Computed values

BaCaLi2P2 [P-3m1] by PET-OMAD-S (machine-learned potential) → elastic constant C44 35.55 GPa, Poisson's ratio (Hill average) 0.208, longitudinal speed of sound in a polycrystal 5.235 km/s, transverse speed of sound in a polycrystal 3.179 km/s, elastic Debye temperature 376.8 K
rhombohedral AlW₃Nb₂ [#166] by AM05+SOC → density of states within about 0.2 eV of the Fermi level 0.541 states/eV per atom
hexagonal RhNiY [#187] by MACE-MPA-0 (machine-learned potential) → elastic constant C44 48.87 GPa, Poisson's ratio (Hill average) 0.349, longitudinal speed of sound in a polycrystal 4.830 km/s, transverse speed of sound in a polycrystal 2.327 km/s, elastic Debye temperature 293.0 K
monoclinic In₂GaBP₄ [#6] by evGW0@r²SCAN → theoretical band gap 1.2 eV